{"compound": "monoclinic BaCO3", "space_group": "P21/m", "system": "B substituting for C, 1 in 8", "method": "WC", "cell spin magnetic moment [μ_B]": 1, "largest local spin magnetic moment μ_spin [μ_B]": 0.429}